DFT results

Q: What does PBEsol give for ordered PtS0.5Se0.5 (P-6m2) (on the lattice of Ni2SSe)?
A: The computed band gap is 0.00 eV.

Q: What does PET-OMat-S (machine-learned potential) give for ordered Hf0.5Zr0.5TiN (P21) (-1.2% biaxial strain in the (010) plane)?
A: The volume is 14.1 Å³/atom.